DFT results

We ran DFT-r2SCAN on AgMg2GaSe4 in I-42m and found that its shear modulus (Hill average) is 17.59 GPa, its Young's modulus (Hill average) is 47.54 GPa, its elastic constant C11 is 69.45 GPa, its elastic constant C12 is 46.97 GPa and its elastic constant C13 is 46.18 GPa.
When beryllium telluride (BeTe) in F-43m (-1.5% axial strain in the [110] direction) is calculated with DFT-HSE06, the calculated smallest direct gap is 4.296 eV, the energy relative to the unstrained cell is 1.863 meV/atom and the uniaxial stress, positive in tension is -1.733 GPa. When unstrained BeTe (F-43m) is measured, the smallest direct gap is 4.2 eV.
We ran rVV10 on VPb2Cl6 in C2/m and found that its lowest optical phonon at the zone centre (negative if imaginary) is 37.82 cm⁻¹.
When BaCdOSe in P63mc (on the lattice of BaCdOS) is calculated with mTASK, the calculated band gap is 3.48 eV.
When TiRu2In in Fm-3m is calculated with HISS, the calculated band gap is 0.00 eV.
We ran DFT-PBEsol on Li2MgGeSe3S in P1 and found that its volume is 23.1 Å³ per atom.
When rutile TiO2 in P42/mnm (+3.6% shear strain between [110] and [001]) is calculated with LDA (VWN), the calculated band gap is 1.78 eV. Experiment gives unstrained TiO2 (rutile, P42/mnm) a band gap of 3.0 eV (direct).
When CuTl2PSe2 in I-4m2 is calculated with DFT-r2SCAN, the density is 6.938 g/cm³, the mean distance to the nearest neighbour is 2.519 Å, the lattice constant a is 4.234 Å, the lattice constant c is 17.66 Å and the mean distance from the Tl site to its 4 nearest neighbours is 2.661 Å.